Computed values

ordered CdTe0.5Se0.5 (#115) by HSE06 hybrid DFT → magnetic moment 0.00 μ_B/atom
Ni2Te (P-3m1) by DFT-LDA → magnetic moment 0.00 μ_B/atom
CuPSiZr (#129) by r2SCAN meta-GGA → magnetic moment 0.00 μ_B/atom
4Hb-S2Ta by r2SCAN+rVV10 (remark: the magnetic order is undecided) → magnetic moment 0.00 μ_B/atom
AuHf2Pd2 (#63) by DFT-LDA → magnetic moment 0.00 μ_B/atom
CaHPPd2 (#63) by r2SCAN+rVV10 → magnetic moment 0.00 μ_B/atom
Al5Ba2Ca3Si5 (#187) by r2SCAN meta-GGA → magnetic moment 0.00 μ_B/atom
Fe3Ga4Si (#2) by r2SCAN meta-GGA → magnetic moment 0.00 μ_B/atom